{"compound": "Rb4GeS4", "space_group": "P-43m", "system": "-1.5% biaxial strain in the (001) plane", "method": "SevenNet-0 (machine-learned potential)", "energy relative to the unstrained cell [meV/atom]": 1.091, "mean in-plane stress, positive in tension [GPa]": -0.351}